Crystal  Space group  Functional  Near-Fermi-level density of states (DOS, window half-width ≈ 0.4 eV) [states/eV per atom]  Maximum zone-centre phonon frequency ω_max of the modelled cell [cm⁻¹]
Ba4In3Ga3Si2  Imm2  PBEsol  0.579  304.1